Computed values

[DFT-r2SCAN] half-Heusler LuPtSb (F-43m): average Lu Bader charge = 1.73 e, average Pt Bader charge = -1.54 e, average Sb Bader charge = -0.19 e